Calculated properties

Task: estimate the HSE06 result for Nd2AuZnSi2 (P-6m2).
Answer: computed Eg 0.0 eV